| crystal | space group | system | method | remark | result |
|---|---|---|---|---|---|
| wurtzite AlN | P63mc | Mg on Al's site next to Mg on Al's site, in its lowest form at each charge | DD-r2SCAN | not checked against measurements | lowest principal value of the elastic dipole (positive if it expands the crystal) (charge +1, Fermi level at the valence band top) 11.3 eV; middle principal value of the elastic dipole (positive if it expands the crystal) (charge +1, Fermi level at the valence band top) 15.2 eV; highest principal value of the elastic dipole (positive if it expands the crystal) (charge +1, Fermi level at the valence band top) 19.9 eV |
| monoclinic HfO2 | - | niobium-barium pair (Nb_Hf–Ba_Hf), lowest-energy configuration for each charge state | r2SCAN | the supercell may bias an open shell's anisotropy; not checked against measurements | lowest principal value of the elastic dipole (positive if it expands the crystal) (charge -2, Fermi level at the valence band top) 14.0 eV; middle principal value of the elastic dipole (positive if it expands the crystal) (charge -2, Fermi level at the valence band top) 24.3 eV; highest principal value of the elastic dipole (positive if it expands the crystal) (charge -2, Fermi level at the valence band top) 34.8 eV |
| diamond cubic Si | Fd-3m, #227 | antimony-aluminum pair (Sb_Si–Al_Si), lowest-energy configuration for each charge state | r2SCAN | - | lowest principal value of the elastic dipole (positive if it expands the crystal) (charge 0) 9.3 eV; middle principal value of the elastic dipole (positive if it expands the crystal) (charge 0) 10.2 eV; highest principal value of the elastic dipole (positive if it expands the crystal) (charge 0) 10.2 eV |
| alpha-quartz SiO2 | P3221, #154 | silicon–oxygen divacancy (V_Si–V_O), lowest-energy configuration for each charge state | DD-r2SCAN | depends on the cell's size; not checked against measurements | lowest principal value of the elastic dipole (positive if it expands the crystal) (charge -2, Fermi level at the valence band top) -36.6 eV; middle principal value of the elastic dipole (positive if it expands the crystal) (charge -2, Fermi level at the valence band top) -19.8 eV; highest principal value of the elastic dipole (positive if it expands the crystal) (charge -2, Fermi level at the valence band top) 4.8 eV |